Simulation summary

## a-InGaZnO₄ with 6.9 OH/nm², reaction O-TaCl4* + H2O → O-TaCl3(OH)* + HCl (co-reactant's ligand exchange; following O-H* + TaCl5 → O-TaCl4* + HCl; the grafted Ta is bonded to one O and one OH of the surface), periodic surface cell, 1.16 nm²
transition-state theory on ωB97M-V//r2SCAN+rVV10 results
remark: r2SCAN+rVV10 missed its lab check on barriers; a higher saddle may lie on the way; one patch of a glass that a learned potential made
log10 r (r in s⁻¹ per free site), from the gas phase at 1 Torr and 200 °C: 0.6
log10 r (r in s⁻¹ per free site), from the gas phase at 1 Torr and 300 °C: 0.9
log10 r (r in s⁻¹ per free site), from the gas phase at 1 Torr and 400 °C: 1.2

## oxygen vacancy (V_O) close to the interface between amorphous SiO₂ and amorphous InGaZnO₄ (model 2), 6.6 Å into the amorphous InGaZnO4 from interface 1, total charge +1, reaction: H in the O vacancy → the vacancy + H on a nearby anion
r2SCAN meta-GGA results
remark: one path at one site in one model; not checked against measurements
ETS − EIS: 1.39 eV

## amorphous In-Ga-Zn oxide (In:Ga:Zn = 1:2:1), O atom (neighbours Ga at 1.83 Å (which has 3 O), Zn at 1.88 Å (4 O), In at 2.08 Å (5 O); 3.28 Å from the defect) at an O vacancy (charge +1; the missing O was bonded to 2 Ga and 1 Zn; nearest metals Zn at 1.8 Å, Ga at 1.9 Å, Ga at 2.3 Å, Ga at 2.9 Å and Ga at 3.6 Å)
LAK on r2SCAN geometries results
remark: a learned potential made the glass; this form is never the stable one in HSE06
s contribution to the local spin moment in the PAW sphere: 0.007 electrons
p-projected spin density integrated over the atomic PAW sphere: 0.047 electrons

## H-covered Al(100) at a coverage of 18.9 H atoms/nm², starting from the clean surface, removal of one surface atom as Al(g), 1.27 nm^2 surface supercell
rev-vdW-DF2//r2SCAN+rVV10 results
remark: not checked against measurements; an upper bound
E_removal (easiest site found, any ligands from the surface): 3.44 eV

## W(110) with its terrace covered by 3.5 Br per nm², etch step *WBr3 + *Br → WBr4(g) (the W is an adatom, and takes Br from the terrace), 1.13 nm^2 surface supercell
rev-vdW-DF2//r2SCAN+rVV10 results
remark: not checked against measurements; its electronic state is in doubt; the initial surface has a lower form; the products lie above the transition state; the saddle covers only part of the step; the saddle may be that of another motion
activation energy Ea: 0.11 eV

## free-standing (101) slab of tetragonal (P42/nmc) HfO₂ with 3 cation layers, planes indexed using lattice constants 3.6, 3.6, 5.2 Å, after adsorption of 4 H₂O on each face of the 45 Å² cell
HSE06 on r2SCAN+rVV10 geometries results
remark: not checked against measurements; it may have no barrier to the lower form; sensitive to the arrangement of H; only metastable; the k-mesh can miss a band edge
average ionization potential of the two surfaces: 6.52 eV
E_vac − E_CBM averaged over both faces: 1.02 eV
calculated E_gap (counting any surface states): 5.50 eV

## amorphous SiO2 with 4.1 OH per nm², reaction Ru(C6H6)(chd) → Ru(C6H6)* + chd (Ru(C6H6)(chd) = (benzene)(1,3-cyclohexadiene)ruthenium) at a full inhibitor layer of acetic acid (bound by AcOH + OH* → C2H3O2* + H2O; 3.4 per nm²), less one molecule per cell,, 1.45 nm² cell
optB88-vdW//r2SCAN+rVV10 results
remark: not checked against measurements; from a constrained structure, not a true saddle; one patch of a glass that a learned potential made; the constraint may raise the top; the slab has a lower form; the true top may be higher
TS energy relative to separated reactants: 1.99 eV
activation barrier from the adsorbed state: 2.91 eV
ΔETS, inhibited minus uninhibited surface, each at its best site: 1.65 eV

## thermal ALD of Ir on Ir(111) from IrF6, then HI, then H2, doses: 10 Pa for 2 s then 100 Pa for 10 s then 100 Pa for 10 s, with 5 s purges
a mean-field microkinetic model on r2SCAN+rVV10//rev-vdW-DF2 (worse than guessing on published processes) results
remark: this model missed its lab check; no growth of Ir; that may be false, as this functional puts deposition too far uphill
net growth per cycle (GPC) of Ir at 100 °C: 0.00 atoms/nm²
net growth per cycle (GPC) of Ir at 200 °C: 0.00 atoms/nm²
net growth per cycle (GPC) of Ir at 300 °C: 0.00 atoms/nm²
net growth per cycle (GPC) of Ir at 400 °C: 0.00 atoms/nm²

## H-terminated Si(100)-(2×1) (one H per dimer atom), F atom (in CHF2; bonded to C; one of 2 alike) of reacted CF2 (turned into CHF2 (with H from the slab, on Si)), areal coverage of 0.85 per square nanometer
r2SCAN ΔSCF on r2SCAN+rVV10 geometries results
remark: other products may be lower
F 1s XPS binding energy referred to the vacuum level of the surface before adsorption and calibrated to a single measured peak: 691.27 eV

## the reaction MoOF3* → MoF3* + O* on Mo(111)
rev-vdW-DF2 results
remark: this method missed its lab check
Ea from the adsorbed reactant: 0.69 eV

## loss of one Cl atom from adsorbed Al(CH₃)ClF to the Al/Rh-terminated RhAl(110) surface, leaving Al(CH₃)F* and Cl*
harmonic transition-state theory on rev-vdW-DF2 results
remark: this method missed its lab check on barriers
log10(kf/s⁻¹) at 200 °C: 10.6
log10(kf/s⁻¹) at 300 °C: 11.0
log10(kf/s⁻¹) at 400 °C: 11.2
log₁₀(k_−1/s⁻¹), reverse step, per site with θ = 1 for each reacting adsorbate, T = 300 °C: 10.0
log10 of the reactive sticking coefficient at 300 °C: 0.0

## wurtzite AlN with Gd on 25% of the cation sites, stress-free, one quasi-random Al36Gd12N48 cell
DFT-LDA results
static relative permittivity εr normal to c at constant strain: 10.59
ε33^S (static): 13.09

## the reaction CHC(O)CHCC(C)CC* + O* → CCC(C)CCHC(C)O* + OH* on Ru(10-11)
RPBE//rev-vdW-DF2 results
activation barrier with respect to the separately adsorbed reactants: 1.70 eV

## outward hopping of F at the Si termination of CoSi₂(111), fluorine at 2.0 atoms/nm², resurfacing from the most favorable site at most 2.58 Å deep to the most favorable surface site
r2SCAN+rVV10 on rescaled rev-vdW-DF2 geometries results
remark: not checked against measurements; the thin clean slab is slightly more stable with its upper planes slid; the saddle leads to a state with a displaced host atom
energy barrier for the entire pathway, neglecting zero-point vibrational energy: 1.08 eV

## transition state for the gas-phase silylation reaction SiCl(CH₃)₃ + Si₂H₆ → CH₃SiCl(CH₃)SiH₃ + SiH₃CH₃, singlet PES
ωB97X-D3(BJ) results
distance between the Si and C atoms of the bond being broken: 2.18 Å
Mayer bond order for the Si-C bond being cleaved: 0.59
breaking Si-Si bond distance: 2.57 Å
MBO of the breaking Si–Si bond: 0.46
forming-bond distance r(Si–Si): 2.51 Å
Si-Si Mayer bond order (forming bond): 0.52

## 4H-SiC, vacancy-Mg pair (VC–MgSi), on a hexagonal Si lattice site and a quasi-cubic C lattice site, total spin moment 1 μB in the +1 charge state and 0 μB in the 0 charge state
DD-r2SCAN results
remark: such values missed their lab check
Franck–Condon shift dFC in charge state +1, from the geometry of charge state 0: 0.36 eV
Huang–Rhys factor in charge state +1, starting from the geometry of charge state 0: 5.7
1D effective phonon energy ħΩ, charge +1, +1/0 CCD: 54 meV
Franck–Condon shift dFC in charge state 0, from the geometry of charge state +1: 0.44 eV
Huang–Rhys factor in charge state 0, starting from the geometry of charge state +1: 6.5
1D effective phonon energy ħΩ, charge 0, +1/0 CCD: 61 meV